* CoAs₂O₆(11-20) surface (P-31m, #162), 7.2 Å film: HSE06 (remark: not the ground state) electron affinity 4.95 eV
* TeSe₂ (R-3m, #166), 2D slab, 1 layer: optPBE-vdW electron affinity 5.30 eV